First-principles data

Task: estimate the PBEsol result for Si: the Si(001) surface with 1 B, 1 Cl and 4 H added, structure 3e1a5e.
Answer: energy from the start 0.60 eV